We ran DFT-r2SCAN on W₂LuLiO₈ [P2/c] (at 600 K) and found that its median free path ℓ of the phonons that carry heat is 3.5 nm, its median heat-carrier speed is 2.0 km s⁻¹ and its median τph (heat carriers) is 2.0 ps.